formula, symmetry, functional, remark, heat of formation [eV atom⁻¹]
Zr3Si3N8, No. 146, GGA-PBE, doubtful: it includes the strain energy of another functional's geometry, -1.09
Sn2Ge3SiN8, No. 12, r²SCAN, doubtful: it includes the strain energy of another functional's geometry, -0.12
BaMgAsCl, No. 129, SCAN, doubtful: it includes the strain energy of another functional's geometry, -1.47
PdPtSbBi, No. 156, MS2, doubtful: it includes the strain energy of another functional's geometry, -0.37
Hg3Cd4SeTe6, No. 8, GGA-PBE, doubtful: it includes the strain energy of another functional's geometry, -0.35
GaAlPSb, No. 25, LDA, -, -0.26
HgBe2STe2, No. 156, GGA-PBEsol, -, -0.30
MoFeNi2, Pmmm, GGA-PBEsol, -, 0.00
ZnSbAsO, No. 129, SevenNet-0 (machine-learned potential), -, -0.46
WNbS2Se2, No. 156, TPSS, doubtful: it includes the strain energy of another functional's geometry, -0.80
Ta7WCN5, No. 38, GGA-PBE, -, -0.75
Mg3Ni3As4, No. 215, PW91, doubtful: it includes the strain energy of another functional's geometry, -0.29